{"formula": "BrClI2Rb2", "sg": "P-1", "case": "2/2 superlattice", "xc": "r2SCAN meta-GGA", "average nearest-neighbor distance around Br (CN = 6) [Å]": 3.402}
{"formula": "BrCl3Cs2InK", "sg": "Pm", "xc": "r2SCAN meta-GGA", "average nearest-neighbor distance around Br (CN = 6) [Å]": 3.434, "average nearest-neighbor distance around Cl (CN = 6) [Å]": 3.358}
{"formula": "Br3Cl2IRb6", "sg": "C2", "xc": "r2SCAN meta-GGA", "average nearest-neighbor distance around Br (CN = 6) [Å]": 3.463, "average nearest-neighbor distance around I (CN = 6) [Å]": 3.584}
{"formula": "Br2ClCs3", "sg": "Cmcm", "xc": "r2SCAN meta-GGA", "average nearest-neighbor distance around Br (CN = 6) [Å]": 3.637}